First-principles data

Q: What does optB88-vdW//r²SCAN+rVV10 give for the reaction [C8H17S]* + HfCp(NMe2)3 → NMe2* + [C8H17S]Hf(C5H5)(NMe2)2 (HfCp(NMe2)3 = (cyclopentadienyl)tris(dimethylamido)hafnium) at a full inhibitor layer of 1-octanethiol (bound by OctSH + OH* → C8H17S* + H2O; 4.2 per nm²) on amorphous HfO$_{2}$ with 6.7 OH/nm² (1.19 nm² cell) (remark: not checked against measurements; from a constrained structure, not a true saddle; one patch of a glass that a learned potential made)?
A: The transition-state energy (relative to the separated reactants) is 3.50 eV and the activation barrier (from the adsorbed state) is 4.48 eV.

Q: What does optB88-vdW//r²SCAN+rVV10 give for the reaction [C7H18NSi]* + Ru(EtCp)2 → EtCp* + [C7H18NSi]Ru(EtCp)* (Ru(EtCp)2 = bis(ethylcyclopentadienyl)ruthenium) at a full inhibitor layer of (diethylamino)trimethylsilane (bound by SiMe3(NEt2) → SiC7H18N* + ½ H2; 1.9 per nm²) on clean ruthenium (0001) surface (1.57 nm² cell) (remark: not checked against measurements; from a constrained structure, not a true saddle)?
A: The transition-state energy (relative to the separated reactants) is 4.32 eV and the activation barrier (from the adsorbed state) is 5.13 eV.

Task: estimate the r²SCAN+rVV10 result for the reaction O-H* + RuCpEt(CO)2 → O-RuEt(CO)2* + CpH (RuCpEt(CO)2 = dicarbonyl(cyclopentadienyl)(ethyl)ruthenium) at a full inhibitor layer of acetic acid (bound by AcOH + OH* → C2H3O2* + H2O; 3.4 per nm²), less one molecule per cell, on amorphous SiO$_{2}$ with 4.1 OH/nm² (1.45 nm² cell) (remark: not checked against measurements; one patch of a glass that a learned potential made; the slab has a lower form).
Answer: transition-state energy (relative to the separated reactants) 0.79 eV, activation barrier (from the adsorbed state) 1.54 eV, shift of the transition-state energy by the inhibitor (inhibited less uninhibited surface, each at its best site) 0.30 eV, reaction energy (from the separated reactants to the adsorbed products) 0.18 eV and reaction energy (from the separated reactants to the separated products) 1.06 eV

Task: estimate the rev-vdW-DF2//r²SCAN+rVV10 result for the reaction [C4H9S]* + SiH3(NSi2H6) → NSi2H6* + [C4H9S]SiH3 at a full inhibitor layer of butanethiol (bound by BuSH → C4H9S* + ½ H2; 6.1 per nm²) on bare Cu(111) (1.48 nm² cell) (remark: not checked against measurements; a surface atom is drawn up, over an unknown barrier; from a constrained structure, not a true saddle).
Answer: transition-state energy (relative to the separated reactants) 4.74 eV and activation barrier (from the adsorbed state) 5.06 eV

Q: What does optB88-vdW//r²SCAN+rVV10 give for the reaction [C6H6N]* + Ru(cymene)(chd) → [C6H6N]Ru(cymene)* + chd (Ru(cymene)(chd) = (1,3-cyclohexadiene)(p-cymene)ruthenium) at a full inhibitor layer of aniline (bound by aniline → C6H6N* + ½ H2; 4.5 per nm²), less one molecule per cell, on clean (100) surface of TiN (1.78 nm² cell) (remark: not checked against measurements; a spectator ligand has slipped on or left its metal; an unconfirmed saddle)?
A: The transition-state energy (relative to the separated reactants) is 1.48 eV.

Task: estimate the r²SCAN+rVV10 result for the reaction Zr(NMe2)4 → Zr(NMe2)3* + NMe2* (Zr(NMe2)4 = tetrakis(dimethylamido)zirconium) at a full inhibitor layer of butanethiol (bound by BuSH → C4H9S* + ½ H2; 6.1 per nm²) on bare W(110) (1.48 nm² cell) (remark: not checked against measurements; a surface atom is drawn up, over an unknown barrier; from a constrained structure, not a true saddle).
Answer: transition-state energy (relative to the separated reactants) 8.02 eV, activation barrier (from the adsorbed state) 8.49 eV and shift of the transition-state energy by the inhibitor (inhibited less uninhibited surface, each at its best site) 11.73 eV